Computed values

Calculations on a Hf–O defect pair (Hf$_\text{Ga}$–O$_\text{i}$) in β-gallium sesquioxide (C2/m) with r2SCAN yield a (2+/+) thermodynamic transition level above the valence band edge of 0.02 eV and a (+/-) thermodynamic transition level above the valence band edge of 1.54 eV.
With r2SCAN+rVV10 with HSE06 band edges, we obtain for the Ca vacancy in As3 Ca4 (Pbam) (Wyckoff position 8i (0.09, 0.74, 0.27)) (remark: further charges may be stable) a (2+/0) thermodynamic transition level above the valence band edge of 0.09 eV, a (2+/0) thermodynamic transition level below the conduction band edge of 1.04 eV, a (0/2-) thermodynamic transition level above the valence band edge of 0.51 eV and a (0/2-) thermodynamic transition level below the conduction band edge of 0.61 eV.
Calculations on a Li-for-Hg substitution in Ag1 Ga1 Hg2 S4 (I$\bar{4}$2m) with HSE06 yield a (+/-) thermodynamic transition level above the valence band edge of 0.21 eV and a (+/-) thermodynamic transition level below the conduction band edge of 0.98 eV.
Calculations on a La-for-Ca substitution in Ca$_{2}$Ta$_{2}$O$_{7}$ (calcium pyrotantalate) (C2/m) with HSE06 (remark: further charges may be stable) yield a (+/-) thermodynamic transition level above the valence band edge of 5.50 eV and a (+/-) thermodynamic transition level below the conduction band edge of 0.75 eV.
Calculations on the H interstitial in ordered Mg$_{0.2}$Cd$_{0.8}$Se (I$\bar{4}$) with r2SCAN+rVV10 with HSE06 band edges yield a (+/-) thermodynamic transition level above the valence band edge of 1.65 eV and a (+/-) thermodynamic transition level below the conduction band edge of 0.29 eV.
With HSE06, we obtain for a Pb-for-Bi substitution in Bi2 O6 S1 (C2/c) a (+/-) thermodynamic transition level above the valence band edge of 0.88 eV and a (+/-) thermodynamic transition level below the conduction band edge of 3.16 eV.
Calculations on La on Mo's site in 2H-MoS2 (P63/mmc) with HSE06 (remark: further charges may be stable) yield a (0/-) thermodynamic transition level above the valence band edge of 0.38 eV, a (0/-) thermodynamic transition level below the conduction band edge of 1.08 eV, a (-/2-) thermodynamic transition level above the valence band edge of 0.74 eV and a (-/2-) thermodynamic transition level below the conduction band edge of 0.72 eV.
With DD-RSH-CAM, we obtain for O vacancy in beta-SbO2 (C2/c) (site 8f at 0.19 0.45 0.68) a (2+/0) thermodynamic transition level above the valence band edge of 2.30 eV, a (2+/0) thermodynamic transition level below the conduction band edge of 1.94 eV, a (0/-) thermodynamic transition level above the valence band edge of 2.91 eV, a (0/-) thermodynamic transition level below the conduction band edge of 1.33 eV, a (-/2-) thermodynamic transition level above the valence band edge of 2.96 eV and a (-/2-) thermodynamic transition level below the conduction band edge of 1.28 eV.
Calculations on interstitial Pt in zinc-blende InP (F-43m) with r2SCAN+rVV10 with HSE06 band edges (remark: further charges may be stable) yield a (2+/+) thermodynamic transition level above the valence band edge of 0.11 eV, a (2+/+) thermodynamic transition level below the conduction band edge of 1.31 eV, a (+/0) thermodynamic transition level above the valence band edge of 0.46 eV and a (+/0) thermodynamic transition level below the conduction band edge of 0.96 eV.
With r2SCAN with HSE06 band edges, we obtain for a Si self-interstitial in Hf3 O8 Si1 (I$\bar{4}$2m) a (-/2-) thermodynamic transition level above the valence band edge of 4.60 eV, a (-/2-) thermodynamic transition level below the conduction band edge of 1.71 eV, a (2-/3-) thermodynamic transition level above the valence band edge of 6.08 eV and a (2-/3-) thermodynamic transition level below the conduction band edge of 0.23 eV.
With r2SCAN with HSE06 band edges, we obtain for a P-for-Ta substitution in B-ditantalum pentoxide a (2+/0) thermodynamic transition level above the valence band edge of 1.29 eV, a (2+/0) thermodynamic transition level below the conduction band edge of 3.40 eV, a (0/2-) thermodynamic transition level above the valence band edge of 3.81 eV and a (0/2-) thermodynamic transition level below the conduction band edge of 0.88 eV.
Calculations on a Mg-on-vanadium antisite in Mg2 N3 V1 (Cmc2$_{1}$) with r2SCAN with HSE06 band edges (remark: further charges may be stable) yield a (2-/3-) thermodynamic transition level above the valence band edge of 2.21 eV and a (2-/3-) thermodynamic transition level below the conduction band edge of 0.85 eV.
With r2SCAN with HSE06 band edges, we obtain for a N-for-P substitution in P3 Ru1 (P$\bar{1}$) (Wyckoff position 2i (0.16, 0.78, 0.34)) a (0/-) thermodynamic transition level above the valence band edge of 1.41 eV and a (0/-) thermodynamic transition level below the conduction band edge of 0.51 eV.
With r2SCAN with HSE06 band edges, we obtain for the H interstitial in Be2 Ge1 P4 Si1 (I$\bar{4}$) a (+/-) thermodynamic transition level above the valence band edge of 1.24 eV and a (+/-) thermodynamic transition level below the conduction band edge of 0.34 eV.
With DD-RSH-CAM, we obtain for Ta on Si's site in Sr3Ta6Si4O26 (P-62m) (remark: further charges may be stable) a (+/0) thermodynamic transition level above the valence band edge of 6.03 eV and a (+/0) thermodynamic transition level below the conduction band edge of 0.34 eV.
Calculations on Mo on V's site in β-AgVO3 (Cm) (site 2a at 0.42 0 0.64) with DD-RSH-CAM (remark: further charges may be stable) yield a (+/0) thermodynamic transition level above the valence band edge of 1.99 eV and a (+/0) thermodynamic transition level below the conduction band edge of 1.76 eV.